- (010)-oriented SrWN₃ surface (P2₁/c): r2SCAN+rVV10 (remark: may be polar) surface energy 0.89 J/m2
- (114)-oriented chalcopyrite CdSiSb₂ surface: r2SCAN+rVV10 surface energy 0.69 J/m2
- (110)-oriented In₃GaTe₄ surface (I4̄2m): r2SCAN+rVV10 surface energy 0.29 J/m2
- (101)-oriented ZrRhCu₂ surface (Pmmn): r2SCAN+rVV10 surface energy 2.23 J/m2
- (303̄1)-oriented ScHf₃Zr₂ surface (P6̄2m): r2SCAN surface energy 1.93 J/m2
- (111)-oriented ScMn₂Pd₉ surface (P4/mmm): r2SCAN surface energy 1.73 J/m2
- Nb2CuAl3 (P4332), (311) surface: r2SCAN surface energy 2.33 J/m2
- FeB-type MnB (Pnma), (210) surface: r2SCAN surface energy 2.48 J/m2
- (001)-oriented Sc₅Ga₂Sb surface (Cmcm): r2SCAN+rVV10 surface energy 1.41 J/m2
- (112)-oriented D023 zirconium trialuminide surface: r2SCAN surface energy 1.67 J/m2
- (112)-oriented NaLaNb₄O₁₂ surface (I4/mmm): r2SCAN+rVV10 surface energy 1.13 J/m2
- (331)-oriented Rh₂CoAl surface (Fm3̄m): r2SCAN surface energy 2.31 J/m2